DFT results

[DFT-r2SCAN] rhombohedral GaTi6C [R-3]: average volume per atom = 15.5 Å^3/atom
[DFT-HSE06] tetragonal Pt5Co3Fe2 [P4/mmm], (110) slab, 3.8 Å film (remark: doubtful: the cells may be in different spin or electronic states, so their differences needn't come from the stated change): electronic DOS in a window of about ±0.2 eV centered on the Fermi energy = 0.277 states/eV per atom, spin polarisation near the Fermi level = -25.67 %, highest spin magnetic moment among all atomic sites = 3.620 μB